DFT results

harmonic transition-state theory on RPBE//rev-vdW-DF2 gives the dissociation of adsorbed N2O into adsorbed NO and N on Rh(111) at an EtCp precoverage of 1.9 nm⁻² (surface cell area 1.57 nm²) (remark: the reactant is unbound in this method, so this means little) a log10 of the forward rate constant in s⁻¹ (200 °C) of 11.2, a log10 of the forward rate constant in s⁻¹ (300 °C) of 11.5 and a log10 of the forward rate constant in s⁻¹ (400 °C) of 11.7.